DFT results

MoPt2Au2 [P-3m1], -1% uniaxial strain along [1-100]; vdW-DF3-opt1; mean atomic volume 16.0 Å^3/atom
CdGaAlSeS2Te [P1, No. 1], keeping the MgGaAlSeS2Te lattice; HSE06 hybrid DFT; calculated energy gap 2.61 eV
CaLa2Ir [R3m, No. 160], P = 6 GPa; r2SCAN meta-GGA (remark: without LO-TO splitting); highest-frequency Γ mode without LO–TO splitting 160 cm-1
Heusler TiCo2Al [Fm-3m, No. 225], under uniaxial strain of +2% in the [110] direction, other dimensions fixed; PBEsol+DMFT; largest paramagnetic-state d-shell local moment at long times 0.369 μB; maximum instantaneous local moment of a d shell 1.583 μB; quasiparticle mass enhancement 1/Z 1.707